Computed values

compound  case  theory  remark  Zn 2p XPS binding energy shift vs. the mean over Zn atoms in the defect-free film [eV]
amorphous InGaZnO4  Zn atom (with a share of the trapped electrons; neighbours O at 1.96, 1.99 and 2.11 Å; nearest metal Ga at 2.46 Å; 3.58 Å from the defect) at interstitial H (charge -1; as a hydroxyl; nearest metals In at 2.6 Å, Zn at 2.6 Å, Ga at 2.7 Å, In at 2.7 Å and In at 2.7 Å)  LAK ΔSCF on r2SCAN geometries  not checked against measurements; a learned potential made the glass; metals trap two of the electrons, and in HSE06 such forms are almost never as stable as charge +1; without the cell's charged background, about 0.2 eV higher per unit of positive charge  0.05
amorphous GaZnO_x (Ga/Zn = 1/1)  Zn atom (with a share of the trapped electrons; neighbours O at 1.94, 2.08 and 2.14 Å; nearest metal Zn at 2.49 Å; 3.65 Å from the defect) at interstitial H (charge -1; as a hydroxyl; nearest metals Zn at 2.5 Å, Ga at 2.6 Å, Zn at 2.6 Å, Zn at 2.6 Å and Zn at 2.6 Å)  HSE06 ΔSCF on r2SCAN geometries  not checked against measurements; a learned potential made the glass; it may ionize in a larger cell; metals trap two of the electrons, and in HSE06 such forms are almost never as stable as charge +1; includes a lasting rearrangement of the glass; without the cell's charged background, about 0.2 eV higher per unit of positive charge  -0.79